DFT results

(0001)-oriented wurtzite AlN between short-circuited (110)-oriented CoAl electrodes (8-cation-layer film, CoAl (CsCl structure) strained to the film lattice, abrupt monodomain model, polarization pointing from the first layer to the last) was studied in r2SCAN+rVV10 (remark: not checked against measurements), where its layer-resolved density of states at E_F for cation layer 7 equals 0.0041 per eV per cation and its layer-resolved density of states at E_F for cation layer 8 equals 0.022 per eV per cation.

the second transition state in the aqueous cleavage of the B-O bond of B(OH)F-OSi(OH)3 (a cluster model of borosilicate glass) by OH⁻ (3 further explicit waters, etchant at 1 mol/L, associative path; at this point: B-O breaks) was studied in ωB97M-V/SMD//B3LYP-D4, where its B(central)–O(leaving) Wiberg index equals 0.17, its IAO-derived charge of the boron center equals 0.98 e and its partial charge on the leaving oxygen from intrinsic atomic orbital analysis equals -1.03 e.

Within RPBE on r2SCAN+rVV10 geometries, single Au atom on defective monolayer h-BN (free-standing, single N vacancy) (remark: not checked against measurements) is found to have an out-of-plane diffusion barrier across the sheet from the top side, from the landing site of 3.82 eV and a bottom-to-top penetration barrier (E_b) from the as-landed adsorbed state of 3.87 eV.

Within harmonic transition-state theory on r2SCAN+rVV10//rev-vdW-DF2, the loss of F from Al(CH3CH(CH2)CH3)F* forming Al(CH3CH(CH2)CH3)* and F* over Al3Ti(110) (Al-terminated) (remark: the same calculation in rev-vdW-DF2 missed its lab check on barriers) is found to have a 200 °C forward rate constant, log10(k/s⁻¹) of 6.6, a 300 °C forward rate constant, log10(k/s⁻¹) of 7.7, a 400 °C forward rate constant, log10(k/s⁻¹) of 8.5 and a base-10 logarithm of the per-site reverse rate constant in s⁻¹ at 300 °C and unit coverages of 11.5.

The reaction Hf(NMe2)4 → HfC8H24N4(H)* (in which the surface's O-H bond parts, with what it took from the surface in brackets; Hf(NMe2)4 = tetrakis(dimethylamido)hafnium) at a full inhibitor layer of ethanethiol (bound by EtSH + OH* → C2H5S* + H2O; 3.3 per nm²) on amorphous HfO2 with 6.7 OH per nm² (1.19 nm² cell) was studied in rev-vdW-DF2//r2SCAN+rVV10 (remark: not checked against measurements; one patch of a glass that a learned potential made), where its reaction energy from the separated reactants to the adsorbed products equals -1.25 eV.

the gas-phase dissociative electron attachment e⁻ + PH2(OiPr) → PH(OiPr)⁻ + H was studied in ωB97M-V//ωB97X-D3(BJ) (remark: not checked against measurements), where its reaction threshold energy from thermochemistry at 0 K equals 2.43 eV.

Within r2SCAN-D4//ωB97X-D3(BJ), the gas-phase dissociative electron attachment e⁻ + SiF3(OEt) → SiF2(OEt) + F⁻ (remark: not checked against measurements) is found to have a reaction threshold energy from thermochemistry at 0 K of 3.58 eV.

The reaction Si-O + H2S → Si-SH + H-O of one molecule with one Si-O bond in amorphous SiO2 (at one 1.64 Å bond picked for a low transition state, with the attacked Si bonded to 4 O, and the leaving O to 2 Si at an angle of 128° to the bond) was studied in r2SCAN on r2SCAN+rVV10 geometries (remark: not checked against measurements; a learned potential made the glass), where its pre-reactive complex energy relative to the separated reactants (free molecule and empty glass) equals -0.09 eV.